{"compound": "Σ59 (553) symmetric [1-10] tilt boundary in fcc aluminum", "method": "RPBE", "remark": "the same calculation in r2SCAN missed its lab check", "GB energy [J/m^2]": 0.452}
{"compound": "the (22-43) twin boundary in WC-type TaN", "method": "r2SCAN", "remark": "not checked against measurements", "GB energy [J/m^2]": 3.345, "interface excess volume per area [Å]": 0.80}
{"compound": "the Σ41 (540)[001] symmetric tilt grain boundary in bcc W", "method": "RPBE", "remark": "the same calculation in r2SCAN missed its lab check", "GB energy [J/m^2]": 1.745}
{"compound": "(332)[1-10] symmetric tilt GB in C11b-structure MoSi2", "method": "r2SCAN", "remark": "not checked against measurements", "GB energy [J/m^2]": 1.842, "interface excess volume per area [Å]": 0.21}
{"compound": "Σ79 (11 1 6)[11-2] symmetric tilt grain boundary in bcc Ta", "method": "r2SCAN", "remark": "this method missed its lab check", "GB energy [J/m^2]": 1.592, "interface excess volume per area [Å]": 0.23}
{"compound": "Σ83 (735)[11-2] symmetric tilt grain boundary in fluorite NiSi2", "method": "RPBE", "remark": "not checked against measurements", "GB energy [J/m^2]": 0.827}
{"compound": "Σ5 (210)[001] symmetric tilt grain boundary in C11b WSi2", "method": "RPBE", "remark": "not checked against measurements", "GB energy [J/m^2]": 1.521}
{"compound": "Σ15 (5-12)[11-2] symmetric tilt grain boundary in CsCl-type NiAl", "method": "r2SCAN", "remark": "not checked against measurements", "GB energy [J/m^2]": 1.268, "grain-boundary free volume per unit area [Å]": 0.32}
{"compound": "(201)/[010] symmetric tilt GB of rutile TiO2", "method": "r2SCAN", "remark": "not checked against measurements; may depend on the cell's size", "GB energy [J/m^2]": 1.104, "grain-boundary free volume per unit area [Å]": 0.63}
{"compound": "the (10-12)[1-210] symmetric tilt grain boundary in hcp Ru", "method": "r2SCAN", "remark": "this method missed its lab check", "GB energy [J/m^2]": 0.970, "grain-boundary free volume per unit area [Å]": 0.08}
{"compound": "the asymmetric 38.2° tilt grain boundary about [111], (0 1 -1)/(-5 8 -3) in fcc Cu", "method": "RPBE", "remark": "not checked against measurements", "GB energy [J/m^2]": 0.8}
{"compound": "(31-41) twin grain boundary in WC-structured WC", "method": "RPBE", "remark": "not checked against measurements", "GB energy [J/m^2]": 3.423}